crystal, case, theory, remark, result
bare TiN(100) surface, "reaction [C4H3S]* + Mo(CO)6 → [C4H3S]Mo(CO)5* + CO at a full inhibitor layer of thiophene (bound by thiophene → C4H3S* + ½ H2; 3.9 per nm²), supercell area of 1.78 nm²", optB88-vdW//r2SCAN+rVV10, not checked against measurements; other bonds change too, adsorbed-product state energy with respect to the isolated reactants 0.55 eV; energy of the separated products relative to the separated reactants 0.42 eV
wurtzite CoO(0001) with 5.7 bridging OH per nm² (a model of native cobalt oxide), "MoO2Cl2 adsorbed on a full inhibitor layer of aniline (bound by aniline + OH* → C6H6N* + H2O; 3.6 per nm²), at a gas pressure of 10 Pa, in a 1.40 nm² simulation cell", transition-state theory on r2SCAN+rVV10, not checked against measurements; with estimated vibrations, "log10 θeq of the intact molecule at 400 °C, neglecting reactions -0.1"
a-SiO2 with an OH site density of 4.1 sites/nm², "reaction Mo(CO)6 → Mo(CO)5* + CO at a full inhibitor layer of (dimethylamino)dimethyl(octyl)silane (bound by SiMe2(nOct)(NMe2) + H* → SiC10H23* + C2H7N; 2.8 per nm²), at a gas pressure of 10 Pa, in a 1.45 nm² simulation cell", transition-state theory on ωB97M-V//r2SCAN+rVV10, not checked against measurements; a higher saddle may lie on the way; an unconfirmed saddle; one patch of a glass that a learned potential made; the separated products may be too high; the slab has a lower form; with estimated vibrations, "log10 of the site-normalised net rate (s⁻¹) at 150 °C, parallel reactions not considered -22.3; log10 of the site-normalised net rate (s⁻¹) at 250 °C, parallel reactions not considered -18.2; log10 of the site-normalised net rate (s⁻¹) at 350 °C, parallel reactions not considered -15.3"
"hydroxylated monoclinic HfO2(-111), with 2.3 terminal OH and 2.3 bridging OH per nm²", "reaction O-[C3H9Si]* + HfCl4 → O-HfCl3* + [C3H9Si]Cl at a full inhibitor layer of (dimethylamino)trimethylsilane (bound by SiMe3(NMe2) + H* → SiC3H9* + C2H7N; 3.1 per nm²), 1.31 nm² cell", HSE06-D3(BJ)//r2SCAN+rVV10, not checked against measurements; a higher saddle may lie on the way, "transition-state level, with the zero of energy at the separated reactants 1.81 eV; activation energy from the adsorbed state 2.26 eV"
a-MoO3 with 4.1 OH/nm² (Mo native oxide model), "H2O adsorbed on a full inhibitor layer of ethanol (bound by EtOH + OH* → C2H5O* + H2O; 3.4 per nm²), at a gas pressure of 10 Pa, in a 1.46 nm² simulation cell", transition-state theory on r2SCAN+rVV10, this method missed its lab check on layers' densities and losses; one patch of a glass that a learned potential made, "log10 θeq of the intact molecule at 250 °C, neglecting reactions -7.8"
W(110) with a (2×1) array of threefold-coordinated O adatoms at a coverage of 0.5 ML, "reaction [C6H6N]* + HfCl4 → Cl* + [C6H6N]HfCl3* at a full inhibitor layer of aniline (bound by aniline → C6H6N* + ½ H2; 3.5 per nm²), less one molecule per cell,, at a gas pressure of 10 Pa, in a 1.70 nm² simulation cell", transition-state theory on rev-vdW-DF2//r2SCAN+rVV10, "not checked against measurements; from a constrained structure, not a true saddle; other bonds change too; with estimated vibrations", "log10 kr (reverse reaction, kr in s⁻¹) at 250 °C 1.5"
a-Al2O3 with an OH site density of 7.2 sites/nm², "reaction O-H* + MoO2(acac)2 → O-MoO2(acac)* + Hacac (MoO2(acac)2 = bis(acetylacetonato)dioxomolybdenum) at a full inhibitor layer of acetic acid (bound by AcOH + OH* → C2H3O2* + H2O; 5.4 per nm²), supercell area of 1.11 nm²", r2SCAN+rVV10, "not checked against measurements; one patch of a glass that a learned potential made; the inhibitors move aside, over an unknown barrier; the reference layer relaxed to a lower form; the slab has a lower form", "transition-state level, with the zero of energy at the separated reactants 1.73 eV; adsorbed-product state energy with respect to the isolated reactants 0.92 eV; energy of the separated products relative to the separated reactants 0.47 eV"
bare Cu(111), "reaction C5H7N2* + H2 → IMe + H* at a full inhibitor layer of 1,3-dimethylimidazol-2-ylidene (bound by IMe → C5H7N2* + ½ H2; 3.4 per nm²), 1.48 nm² cell, gas at 10 Pa", transition-state theory on rev-vdW-DF2//r2SCAN+rVV10, r2SCAN+rVV10 missed its lab check on layers' densities and losses, "Arrhenius desorption energy E_des of the gaseous product, T = 250 °C 1.03 eV; log10 k_des (k_des in s⁻¹) for the gaseous product at 250 °C 8.2"
bare Ru(0001), "reaction [C3H3N2]* + Ru(tmm)(CO)3 → [C3H3N2]Ru(tmm)(CO)2* + CO (Ru(tmm)(CO)3 = tricarbonyl(trimethylenemethane)ruthenium) at a full inhibitor layer of imidazole (bound by imidazole → C3H3N2* + ½ H2; 4.4 per nm²), less one molecule per cell,, 1.57 nm² cell, gas at 10 Pa", transition-state theory on r2SCAN+rVV10, "not checked against measurements; from a constrained structure, not a true saddle; other bonds change too; the top may be a constrained point on the way into the layer; with estimated vibrations", "log10 of the site-normalised net rate (s⁻¹) at 150 °C, parallel reactions not considered -14.1; log10 of the site-normalised net rate (s⁻¹) at 250 °C, parallel reactions not considered -11.6; log10 of the site-normalised net rate (s⁻¹) at 350 °C, parallel reactions not considered -9.9"
"Si(100)-(2×1), with one OH and one H on each dimer, and every OH on the same side of the row", "reaction O-H* + Ru(tmm)(CO)3 → O-Ru(CO)3(tmm·H)* (Ru(tmm)(CO)3 = tricarbonyl(trimethylenemethane)ruthenium), 1.18 nm² cell", optB88-vdW//r2SCAN+rVV10, not checked against measurements, adsorbed-product state energy with respect to the isolated reactants -0.73 eV
"Mo(110), with half a layer of O in threefold hollows (2×1)", "reaction Ru(EtCp)2 → C14H17Ru* + H* (by C-H scission, on the surface's metal atoms; Ru(EtCp)2 = bis(ethylcyclopentadienyl)ruthenium), 1.12 nm² cell", RPBE//r2SCAN+rVV10, not checked against measurements, adsorbed-product state energy with respect to the isolated reactants 1.10 eV
a-Si3N4 surface bearing 4.3 NH2 groups and 4.3 NH groups per nm², "reaction N-H* + Mn(EtCp)2 → N-Mn(EtCp)* + EtCpH (Mn(EtCp)2 = bis(ethylcyclopentadienyl)manganese), at a gas pressure of 10 Pa, in a 1.16 nm² simulation cell", transition-state theory on r2SCAN+rVV10, "this method missed its lab check on sticking probabilities; crowded by its periodic images; includes a change of spin, on which the methods differ by about 1 eV; its edge-sharing tetrahedra may be unusually reactive; one patch of a glass that a learned potential made; the slab has a lower form", activation energy for reaction out of the adsorbed state from the Arrhenius equation at 250 °C 0.73 eV
OH-terminated hexagonal La2O3(0001) at a coverage of 10.0 OH nm⁻², "reaction O-H* + MoCl5 → O-MoCl4* + HCl, supercell area of 1.20 nm²", r2SCAN+rVV10, "the slab has a lower form; the surface has many forms, and lower ones may exist", newly formed Mo-O bond length in the product 1.68 Å